Simulation summary

PBEsol (partly with r2SCAN force constants) + T-matrix and Boltzmann transport run on MgO (magnesium oxide), carbon incorporated on the oxygen sublattice, q = +4, off-site relaxation to a geometry resembling C_i + neighboring vacancy, w/o free-carrier scattering (remark: the same calculation in r2SCAN missed its lab check on dopants that give free carriers; the defect's scattering is probably a little low) finished: defect density threshold for 10% suppression of κph at T = 300 K = 1.2e+19 cm⁻³, defect density threshold for 50% suppression of κph at T = 300 K = 1.6e+20 cm⁻³